Li2TaNbO6 (space group Fm-3m, #225) was studied in revTPSS, where its formation energy equals -2.44 eV/atom. Within PBE+D3(BJ), VReS4 (space group P-3m1, #164) is found to have a formation energy of -0.70 eV/atom. Ba2TiSnO6 (space group Pmm2, #25) was studied in DFT-r2SCAN (remark: doubtful: it includes the strain energy of another functional's geometry), where its formation energy equals -2.94 eV/atom. AlGaAsN (space group I212121, #24) was studied in DFT-PBEsol, where its formation energy equals -0.53 eV/atom. Ga7P5As2 (space group R3m, #160) was studied in SevenNet-0 (machine-learned potential), where its formation energy equals -0.40 eV/atom. Within SevenNet-l3i5 (machine-learned potential), TaNb2CP2 (space group Cm, #8) is found to have a formation energy of -0.64 eV/atom. Sr2HfSnO6 (space group C2/m, #12) was studied in DFT-PBE, where its formation energy equals -2.76 eV/atom. Within DFT-PBE, BaYbPCl (space group R3m, #160) is found to have a formation energy of -1.66 eV/atom.